zinc-blende GaP (space group F-43m), vacancy of P, in its lowest form at each charge by hybrid DFT (HSE06) (remark: not checked against measurements) -> change in defect formation energy at -1.5% volumetric strain under hydrostatic deformation, charge state -1, Fermi level at the VBM -179 meV, change in defect formation energy at +1.5% volumetric strain under hydrostatic deformation, charge state -1, Fermi level at the VBM 158 meV, formation energy shift for q = -1 at E_F = E_V under -2% in-plane biaxial strain on (001), energetically preferred orientation -797 meV, formation energy shift for q = -1 at E_F = E_V under +2% in-plane biaxial strain on (001), energetically preferred orientation -98 meV, change in defect formation energy at -1% strain under uniaxial stress along [110] for charge state -1, most favorable orientation, Fermi level at the VBM -226 meV, change in defect formation energy at +1% strain under uniaxial stress along [110] for charge state -1, most favorable orientation, Fermi level at the VBM -24 meV
epitaxial Mo film lattice-matched in plane to bare W-terminated WC(0001) by DFT (PBEsol) (remark: the same calculation in r2SCAN+rVV10 missed its lab check on wetting) -> energy cost per film atom of growing monolayer 1 from strain-free bulk metal (negative when wetting is favoured) 0.43 eV, ΔE per atom for adding monolayer 2 from unstrained bulk metal 0.05 eV, ΔE per atom for adding monolayer 3 from unstrained bulk metal 0.33 eV, change in surface energy on adding the first monolayer, relative to the bulk metal 0.94 J/m^2, −E_ads per atom for the first monolayer, relative to free atoms (positive = bound) 6.69 eV
gaseous MoCl4(OiPr), name: tetrachloro(isopropoxo)molybdenum by ωB97M-V without VV10//ωB97X-D3(BJ) -> permanent dipole moment 5.40 D
the aqueous cleavage of the Si-N bond of SiF3-N(SiH3)2 (a cluster model of silicon nitride) by HF, 3 further explicit waters, etchant at 1 mol/L, associative path by r²SCAN-D4/SMD//B3LYP-D4 (remark: this method missed its lab check) -> Gibbs free energy change for forming the third intermediate (adduct) from the isolated reactants at 25 °C -31.2 kJ/mol, relative Gibbs energy of TS4 (Si-N bond breaking, 25 °C, separated reactants set to zero) -21.7 kJ/mol, Gibbs free energy change from the separated reactants to the product complex at 25 °C -41.6 kJ/mol
Sc(CH3CH(CH2)CH3)Cl2 adsorbate on the (Al,Sc)-terminated Al3Sc(111) slab by rev-vdW-DF2 (remark: this method missed its lab check) -> formation energy w.r.t. Sc(s) + CH4(g) + HCl(g) + H2(g) -2.98 eV
diamond cubic Si (space group Fd-3m), Au on Si's site next to interstitial F, charge +2, Cs but nearly C3v symmetry, local vibrational mode: the only one, mainly a stretch of Si-F by DFT (r2SCAN) -> harmonic frequency shift on substituting ³⁰Si for ²⁸Si at a neighboring site 1.63 Å from the defect F atom -10.3 cm^-1
a-Si3N4 with an areal density of 4.3 per nm² for NH2 and 4.3 per nm² for NH, reaction [C6H4N3]* + HfCl4 → Cl* + [C6H4N3]HfCl3 at a full inhibitor layer of benzotriazole (bound by benzotriazole + NH2* → C6H4N3* + NH3; 3.4 per nm²), less one molecule per cell,, cell footprint 1.16 nm², gas pressure set to 10 Pa by transition-state theory on ωB97M-V//r²SCAN+rVV10 (remark: not checked against measurements; an unconfirmed saddle; its edge-sharing tetrahedra may be unusually reactive; one patch of a glass that a learned potential made; the slab has a lower form; with estimated vibrations) -> Arrhenius activation energy for reaction from the adsorbed state (250 °C) 0.77 eV, log10[k(250 °C)/s⁻¹] for the adsorbed precursor state reacting 5.7, log k_b (base 10, backward reaction, s⁻¹) at 250 °C 10.4, log10 γ (γ = reaction probability per collision) at 250 °C -1.0
HfF4 bulk phase (space group C2/c), etch reaction HfF4(s) + CH3SH(g) → HfF3(SCH3)(g) + HF(g) by r²SCAN+rVV10 -> ΔE_rxn per atom removed (overall reaction) 3.65 eV
Ca-substituted wurtzite ZnO (25% cation-site substitution), (0001) film, biaxial strain ε = -1%, one quasi-random cation arrangement in a Zn36Ca12O48 cell by DFT (r2SCAN) (remark: not checked against measurements) -> piezoelectric coupling coefficient k_t^2 15.9 %
HfO2 in space group Pca2₁ (No. 29), (001)-oriented film under 0% epitaxial (biaxial) strain, coherent polarization switching through the tetragonal phase by HSE06 on r²SCAN+rVV10 geometries -> theoretical band gap (at the transition state) 6.45 eV
alpha-quartz SiO2 (space group P3221), Al on Si's site next to As on Si's site, charge +1, spin 1/2, about C1 symmetry, nucleus: O with 2 Si at 1.59 to 1.63 Å, 2.58 Å from the atom with the most spin by DD-PBE0 on HSE06 geometries (remark: HSE06, which gave the structure, may spread the hole too far) -> Fermi contact hyperfine coupling a_iso of ¹⁷O -4.05 MHz, electron–nuclear dipolar coupling constant T for ¹⁷O (A∥ = A_iso + 2T) -11.0 MHz, eQV_zz/h at the ¹⁷O nucleus -5.42 MHz, atomic spin population (Voronoi partitioning) 0.056 electrons
gas-phase reaction GaMe3(OMe2) → GaMe3 + Me2O by a collision-limit estimate on PBE0-D3(BJ) (remark: not checked against measurements; at the collision or kT/h limit) -> log10 of an upper bound on the high-pressure rate constant in s⁻¹ at 300 °C 13.1
surface reaction cyclo[C(CH3)CH2CH2CH2CH2](ads) → cyclo[C(CH3)CH2CH2CH2CH](ads) + H(ads) on Pt(111) by RPBE//rev-vdW-DF2 (remark: not checked against measurements) -> reaction energy relative to isolated adsorbed species, without coadsorbate interactions -0.29 eV
the gas-phase silylation Pt(CH3)2(CO)2 + SiH4 → Pt(SiH3)(CH3)(CO)2 + CH4 by CCSD(T)//ωB97X-D3(BJ) (remark: not checked against measurements; its basis overbinds saddles with such heavy atoms, so the barrier is probably too low) -> relative enthalpy ΔH of the singlet TS in step 1 of 2 at 298 K (separated reactants as zero) 87.8 kJ/mol
F-43m phase of GaAs with Sn-for-Ga substitution at 6.25% of the Ga positions (doping level 1.4×10²¹ cm⁻³), periodically repeated neutral dopants, lattice constants fixed at the undoped r2SCAN values, no SOC by HSE06 on r²SCAN geometries (remark: this method missed its lab check; the sampled k-points may miss some valleys) -> electron effective mass from the plasma frequency 0.236 m_0, bare plasma energy 2.83 eV
homogeneous gas reaction in which IrF6 and SiCl4 swap ligands to yield IrClF5 and SiCl3F by PBE0-D3(BJ)//ωB97X-D3(BJ) (remark: not checked against measurements; strong spin-orbit coupling is left out) -> transition-state enthalpy at 298 K (relative to the separated reactants, quartet path, step 1 of 2) 100.7 kJ/mol
CoHCl* → CoCl* + H* on Al/Co-terminated CoAl(110) by rev-vdW-DF2 (remark: the program warned about an electronic state) -> stretched Co-H bond length in the TS geometry (bond breaking) 2.19 Å, imaginary frequency of the transition state (magnitude, rigid slab) 432 cm^-1, net Bader charge of the adsorbate at the transition state -0.69 e, ΔE_ZPE‡ for the forward reaction -0.05 eV
cubic NiAl (space group Pm-3m), [1-10] step on the (110) surface, unreconstructed single-layer step, vicinal (5 5 -1) surface, terrace width 14.3 Å, most stable edge termination in PBEsol at mid-range chemical potentials, lowest-coordinated atom 7-fold Al, excess of 0.5 Al atoms per period relative to bulk plus terraces by DFT (PBEsol) (remark: such dipoles came out smaller than the few measured ones) -> step dipole per period along the edge (positive values lower the work function) 0.213 D
O-site N in amorphous Ga-Zn mixed oxide ([Ga]:[Zn] = 2:1), at an O site with original Ga–O bond lengths of 1.85, 1.90 and 1.90 Å by hybrid DFT (HSE06) (remark: a learned potential made the glass; not checked against measurements, and a related check on crystals missed; one site in one model) -> V_O filling energy per ½N2 (charge 0 vacant, -1 occupied, ε_F at the CBM, negative if energy is released) -0.73 eV, V_O filling energy per ½N2 (charge +2 vacant, -1 occupied, ε_F at the CBM, negative if energy is released) -2.26 eV
cation–anion codoped Pca2₁ ZrO2 (Ga on 12.5% of cation sites, F on 6.25% of anion sites), stress-free, one Zr28Ga4O60F4 SQS, monodomain, 1 = long axis, 3 = polarization direction with fluorite as the nonpolar reference by DFT (r2SCAN) (remark: not checked against measurements; functionals disagree widely) -> 33 component of the piezoelectric stress tensor e -1.39 C m⁻²
P42/nmc-phase ZrO2 whose cation sites are 3.12% Sr and whose O sites are 1.56% vacant, the vacancies compensating the dopant, epitaxially strained to the (111) plane of the polar phase at +1% biaxial strain, in its own lowest-energy orientation, single Zr31SrO63 SQS by r²SCAN+rVV10 -> mass per unit volume 5.946 g/cm3, effective polar phonon frequency ω_eff 203 cm^-1
Nb on Hf's site in free-standing monolayer 1T-HfS2 by r²SCAN+rVV10 (remark: such values missed their lab check) -> (+1/0) level relative to the valence band maximum 0.82 eV, donor ionization energy (+1/0) 0.80 eV, charge-state transition energy E(+1/0) on the absolute vacuum scale -5.89 eV, acceptor ionization energy (0/-1) 1.38 eV, (0/-1) level's depth below the conduction band minimum 0.25 eV, charge-state transition energy E(0/-1) on the absolute vacuum scale -5.33 eV
Co2(CO)8 adsorbed on hydroxylated α-Al2O3(0001), with 15.3 bridging OH per nm², coverage 0.73 per nm², intact by r²SCAN+rVV10 -> deformation energy of the surface 0.01 eV, adsorbate deformation energy 0.02 eV, ΔE_int of the deformed adsorbate and slab -0.61 eV, ΔE_c,nl on adsorption (nonlocal dispersion term) -0.41 eV
bond scission of adsorbed AlH(CH3) that gives AlH* and CH3* on the Al-terminated (100) surface of RuAl by rev-vdW-DF2 (remark: this method missed its lab check) -> E_TS − E_IS, with the adsorbed reactant as initial state 0.44 eV
removal of one fluorine atom from an isolated SiF4 molecule to leave SiF3 by r²SCAN-D4//ωB97X-D3(BJ) (remark: not checked against measurements) -> bond dissociation energy at 0 K 6.84 eV
a-In-Ga-O (cation ratio In:Ga = 1:1), O atom (bonded to 1 In and 2 Ga; 3.72 Å from the defect) at an O vacancy (charge +2; the missing O was bonded to 2 In and 1 Ga; nearest metals In at 2.1 Å, Ga at 2.5 Å, In at 2.6 Å, In at 3.2 Å and In at 3.3 Å) by DFT (r2SCAN) (remark: such values missed their lab check; a learned potential made the glass; includes a lasting rearrangement of the glass) -> ¹⁷O quadrupole coupling C_Q (eQV_zz/h) 5.33 MHz, EFG asymmetry parameter η 0.44
the aqueous reaction H2O + Ge(OH)(SiH3)3 → Ge(OH)2(SiH3)2 + SiH4, undissociated molecules at 1 mol/L in pure water, no explicit solvent by ωB97M-V/SMD//B3LYP-D4 (remark: checked against only a few measurements) -> ΔG at 25 °C -26.0 kJ/mol, ΔE_rxn (electronic) -8.1 kJ/mol
rutile TiO2 with 1 Y for Ti and 1 interstitial H in 8 formula units, lowest arrangement found, stress-free, space group P1, the ideal rutile cell's axes a ≤ b by DFT (PBEsol) (remark: the same calculation in r2SCAN+rVV10 missed its lab check; the cell is polar, so this may be a frozen ferroelectric's response; undoped rutile TiO2 comes out much too soft) -> ω_soft (E ∥ a) 178 cm^-1, b-axis soft-mode frequency 178 cm^-1, wavenumber of the soft transverse optical phonon polarised along c 103 cm^-1, relative weight of the soft mode in the phonon part of the permittivity (E ∥ a) 0.59, soft-mode share of the b-axis lattice permittivity 0.54, soft-mode share of the c-axis lattice permittivity 0.18
amorphous HfO2 on an amorphous Al2O3 substrate, Al atom (bonded to 5 O at 1.83 to 1.96 Å; 1.6 Å from the defect's centre; 0.1 Å into the amorphous HfO2 from the interface) at an O vacancy (charge +2; 1.7 Å into the amorphous HfO2 from the interface) in a stack by HSE06 ΔSCF (remark: atoms' shifts narrowly missed their lab check; one small model of the interface; includes a wider rearrangement of the stack; the frozen core made Al's shifts 12% off in test molecules) -> defect-induced shift in the Al 2p binding energy of the same atom 0.32 eV
clean GaN(10-10) surface, surface N atom (bonded to H and 3 Ga; level with the adsorbate-free surface's top heavy atom) beside reacted EtSH (split into C2H5S (on Ga) and H (on N)), adsorption density 1.01 nm⁻² by r²SCAN+rVV10 (remark: other products may be lower) -> nitrogen–hydrogen bond length 1.02 Å, smallest bonded N–Ga distance 1.93 Å, largest bond length d(N–Ga) 1.97 Å
CaF2 (space group Fm-3m), O on F's site next to a vacancy of F, charge 0, C2v symmetry, local vibrational mode: the highest of 3 by HSE06 at r²SCAN's lattice -> harmonic vibrational wavenumber 511 cm^-1
gas-phase ion-pair formation e⁻ + GaMe2F → GaMeF⁺ + CH3⁻ + e⁻ by CCSD(T)//ωB97X-D3(BJ) (remark: not checked against measurements) -> thermochemical onset at 0 K 10.50 eV